When interstitial O at the Σ5 (310)[001] symmetric tilt grain boundary in CsCl-type NiAl (one solute atom per 0.78 nm²) is calculated with DFT (r2SCAN) (remark: not checked against measurements), the segregation energy from an interstitial site in bulk NiAl (negative if bound) (most stable site) is -2.10 eV.
When interstitial C at the NiAl(110)/Ta-terminated WC-type TaN(0001) interface (one solute atom per 1.51 nm², matched at 13:20 surface cells, rotated by 16.1°, TaN strained by 1.5% and -0.6%) is calculated with DFT-PBEsol (remark: not checked against measurements; an idealized interface, with no sites tried inside the TaN), the segregation energy from an interstitial site in bulk NiAl (negative if bound) (most stable site) is -2.99 eV.